Computed values

Compound, System, Functional, Remark, Result
Ni at the Σ3 (111)[1-10] symmetric tilt grain boundary in bcc Mo, one solute atom per 0.69 nm², r2SCAN meta-GGA, only its sign was checked against measurements, "free-surface minus interface segregation energy per solute atom (Rice-Wang, negative = embrittling), with the solute at its as-cleaved surface site 0.41 eV; change in work of separation per unit area (solute left in its as-cleaved position) 0.10 J/m2"
fcc Cu Σ3(112)[1-10] symmetrical tilt grain boundary with C solute, solute coverage of one atom per 0.63 nm², DFT (PBEsol), only its sign in r2SCAN was checked against measurements, "free-surface minus interface segregation energy per solute atom (Rice-Wang, negative = embrittling), with the most stable site on either fracture surface -0.13 eV"